Computed values

Within LDA (VWN), Ca3MgCdAl (I4/mmm, No. 139) (remark: doubtful: it includes the strain energy of another functional's geometry) is found to have a mixing energy relative to Ca3Mg2Al and Ca3Cd2Al in the P4/mmm structure of 2.411 meV/atom.